DFT results

Q: What does PET-OMat-S (machine-learned potential) give for Sr2TiSnO6 [Fm-3m] (+3% uniaxial strain along [110])?
A: The average volume per atom is 13.3 A^3/atom.

Q: What does PET-OMAD-S (machine-learned potential) give for Li2NbSbSe6 [R-3]?
A: The average volume per atom is 21.6 A^3/atom.